Simulation summary

compound & space group & system & theory & remark & result \\
\hline
WMoO6 & Pm & sheet, 2 layers & DFT (LDA) & - & calculated band gap 0.60 eV \\
RbKLa₂Mg₄O₈ & I4/mmm & - & DFT-PBEsol & - & volume 14.9 Å³/atom \\
WMo₂S₆ & Cm & bismuth on the molybdenum site (site 2 of 2), substitution level 1/6 & PBE+D3(BJ) & doubtful: the moment doesn't fit the electron count, so bands are partly filled on this k-mesh & net spin moment of the cell 0.521 μB; largest spin moment on one atom 0.057 μB \\
trigonal Te & P3₁21 & neutral tellurium self-interstitial, 27-atom host supercell, chemical potentials taken from the elemental phases & PBE+D3(BJ) & doubtful & defect formation energy 2.23 eV \\